Computed values

BiMoO4 (space group Pnna), (011) surface
functional: r²SCAN
specific surface energy: 0.52 J/m²

YNbO2(SeO3)2 (space group Cmce), As on Se's site
functional: the study of a defect (r2SCAN, against HSE06's band edges, with one trapped carrier's self-interaction removed)
defect formation energy at mid-gap under the most favorable growth conditions: 0.91 eV

Bi1 Sc4 Te3 (space group P63/mmc, No. 194)
functional: r²SCAN
calculated density: 6.14 g/cm^3
decomposition energy ΔE_d (compound minus competing phases): 5 meV atom⁻¹
atomisation energy per atom: 4.37 eV per atom
Fermi-level density of states: 0.54 per eV per atom

Cu2ZnSiTe4 (space group I-4), neutral Si vacancy, Si-rich
functional: r2SCAN+rVV10
E_form: 1.63 eV

(0 0 1)-oriented Cu2 Hg1 Se1 Sn1 Te3 surface (space group Cm, No. 8)
functional: r²SCAN
specific surface energy: 0.28 J/m²

SrYCuS3 (space group Pnma)
functional: HSE06
average volume per atom: 21.9 Å3/atom

ZrAuGa2 (space group P4/mmm)
functional: r2SCAN+rVV10
calculated density: 10.29 g/cm^3
decomposition energy ΔE_d (compound minus competing phases): -7 meV atom⁻¹
atomisation energy per atom: 4.53 eV per atom
Fermi-level density of states: 0.33 per eV per atom

Ca1 O8 V2 Zr1 (space group I-4m2, No. 119)
functional: r²SCAN
calculated density: 3.97 g/cm^3
decomposition energy ΔE_d (compound minus competing phases): -11 meV atom⁻¹
atomisation energy per atom: 6.37 eV per atom

Fe3 Mn1 (space group P4/mmm, No. 123)
functional: r²SCAN
average volume per atom: 12.1 Å3/atom

In2 O1 Y6 (space group Fm-3m, No. 225)
functional: r2SCAN+rVV10
remark: the magnetic order is undecided
magnetic moment per atom: 0.00 Bohr magnetons per atom

SnO (tin monoxide) (space group Cmce, No. 64)
functional: rev-vdW-DF2
calculated density: 6.16 g/cm^3
decomposition energy ΔE_d (compound minus competing phases): 120 meV atom⁻¹
experiment: SnO (tetragonal, P4/nmm): density = 6.45 g/cm³ (298 K)

Rh7 Sb6 Y4 (space group Im-3m, No. 229)
functional: r²SCAN
bulk modulus: 131 GPa

SmBi3O6 (space group R3)
functional: HSE06
remark: 4f levels left out
calculated band gap: 3.35 eV

chalcopyrite CdSnP2 (space group I-42d)
functional: HSE06+D3
calculated band gap: 1.38 eV
experiment: band gap = 1.17 eV (chalcopyrite, 298 K, direct)

S16 Sc1 W7 (space group P-6m2, No. 187)
functional: HSE06+D3
calculated band gap: 0.00 eV

Ca3 Ga9 Pd2 (space group Immm, No. 71)
functional: r²SCAN
calculated density: 6.19 g/cm^3
decomposition energy ΔE_d (compound minus competing phases): 2 meV atom⁻¹
atomisation energy per atom: 3.46 eV per atom
Fermi-level density of states: 0.27 per eV per atom